Simulation summary

Crystal; Space group; Method; Direction-averaged linear CTE at room temperature from PBEsol [×10⁻⁶ K⁻¹]; PBEsol mean coefficient of linear thermal expansion (CLTE) between 300 and 1000 K [×10⁻⁶ K⁻¹]; Average Grüneisen parameter at room temperature (PBEsol)
orthorhombic Ca2Pd4GeAs; Pmn21, No. 31; PBEsol, quasi-harmonic to first order; 14.2; 14.7; 1.98